Simulation summary

| Compound | Symmetry | Case | Functional | Surface energy [J/m²] |
|---|---|---|---|---|
| N-phase sodium niobium oxide | - | (11-20) face, slab thickness = 10.8 Å | PET-OMat-S (machine-learned potential) | 0.7 |
| B1 magnesium selenide | - | (001) face, slab thickness = 8.2 Å | DFT (LDA) | 0.5 |
| Cu3Ni | Pm-3m | (111) face, slab thickness = 6.1 Å | MACE-MPA-0 (machine-learned potential) | 1.4 |
| Ca2SbBr | P-6m2 | (11-20) face, slab thickness = 10.6 Å | PET-OMat-S (machine-learned potential) | 0.1 |